Calculated properties

RPBE on rescaled r²SCAN geometries predicts that cleavage through a sheet of Ca on Rh sites in the (111) plane of Rh [Fm-3m] (4.0 Ca per nm² or 1 per 4 primitive cells of the plane, neutral cell, cut between atomic planes 2.19 Å apart) (remark: the same calculation in r2SCAN missed its lab check; may be of another magnetic state) has a change in the relaxed work of separation per Ca atom (its segregation energy from the crystal to the new surface, negative if it embrittles) of -1.76 eV and a relative change in the relaxed work of separation (from the pure crystal's) of -30.0 %.